As5BGe10Ir4Ni12(010) slab [P1], spin-unpolarized
functional: r²SCAN
E_surf: 1.2 J m⁻²

HfRu2Ta(331) slab [Fm-3m]
functional: r²SCAN
E_surf: 2.3 J m⁻²

KLa3Te4 [I4/mmm], (100) surface
functional: r2SCAN+rVV10
E_surf: 0.5 J m⁻²

CS6SiTl4(-121) slab [P-1]
functional: r2SCAN+rVV10
remark: perhaps lowered by a distortion
E_surf: 0.2 J m⁻²

As10CdCs4Sb4(10-1) slab [C2]
functional: r2SCAN+rVV10
E_surf: 0.2 J m⁻²

AgAu3InPd5(110) slab [C2/m]
functional: r²SCAN
E_surf: 1.2 J m⁻²

N18Ta35W(1-11) slab [P1]
functional: r²SCAN
E_surf: 2.8 J m⁻²

NiSi3Y(101) slab [Cmmm], spin-unpolarized
functional: r²SCAN
E_surf: 1.6 J m⁻²

ZnSiP2 (zinc silicon phosphide) [Pna21], (100) surface plane
functional: r²SCAN
E_surf: 1.0 J m⁻²

IrTi(010) slab [Cmcm]
functional: r²SCAN
E_surf: 1.9 J m⁻²

LaNi8PrRu2(110) slab [Pmmm]
functional: r²SCAN
E_surf: 1.8 J m⁻²

BaInN2Sc3(001) slab [P4/nmm]
functional: r²SCAN
E_surf: 0.2 J m⁻²

Co2PSi(11-1) slab [C2/m], spin-unpolarized
functional: r²SCAN
E_surf: 1.6 J m⁻²

Cu2GeSTe2(121) slab [Imm2]
functional: r²SCAN
E_surf: 0.4 J m⁻²

Ga4BiAs3 [P-43m], (110) surface
functional: r2SCAN+rVV10
E_surf: 0.7 J m⁻²

Mo3NiSi4 [R3], (3-1-21) surface, no spin
functional: r²SCAN
E_surf: 2.1 J m⁻²

B2 YZn [Pm-3m], (100) surface
functional: r²SCAN
E_surf: 1.4 J m⁻²

Ca3O8Ta2(02-1) slab [P-1]
functional: r²SCAN
E_surf: 0.8 J m⁻²

Au5Cu2Ni(031) slab [Pbam], spin-unpolarized
functional: r²SCAN
E_surf: 1.2 J m⁻²

Hf2N4Si(311) slab [Fd-3m]
functional: PBEsol
E_surf: 1.5 J m⁻²

C4Hf4NTa(001) slab [I4/m]
functional: r²SCAN
E_surf: 1.7 J m⁻²

SrAl4O7 (strontium dialuminate) [C2/c], (31-1) surface plane
functional: r²SCAN
E_surf: 1.3 J m⁻²

HfOs2Sc(310) slab [Fm-3m]
functional: PBEsol
E_surf: 2.9 J m⁻²

C8PdSb8Zr12(0001) slab [R-3m]
functional: r²SCAN
E_surf: 0.3 J m⁻²

CaYSc4O8 [Pmn21], (010) surface
functional: r²SCAN
E_surf: 1.1 J m⁻²

C6Mo2Si2Zr5(0001) slab [P63/mmc]
functional: r²SCAN
E_surf: 1.5 J m⁻²

ordered MgSe0.75S0.25(110) slab [Pm-3m]
functional: r2SCAN+rVV10
E_surf: 0.8 J m⁻²

Al4Hf4La5O24Sr3(3-1-21) slab [R3]
functional: r²SCAN
remark: may be polar
E_surf: 1.4 J m⁻²

KNa2Li6Sb3 [Immm], (101) surface
functional: r²SCAN
E_surf: 0.4 J m⁻²

BBe2N4P(112) slab [I-42m]
functional: r²SCAN
remark: may be polar
E_surf: 2.8 J m⁻²

CoRu3(0001) slab [P63/mmc]
functional: r²SCAN
E_surf: 2.6 J m⁻²

Be3O4Sr(20-23) slab [P-62c]
functional: r²SCAN
E_surf: 1.3 J m⁻²